Computed values

DFT-r2SCAN predicts that RhS6Ta3 (P6322, #182) has a permittivity at 633 nm (ε1) of 4.6 and a permittivity at 633 nm (ε2) of 7.4.
DFT-r2SCAN gives Y3Cu9Zn2 (Immm) a permittivity at 633 nm (ε1) of -11 and a permittivity at 633 nm (ε2) of 13.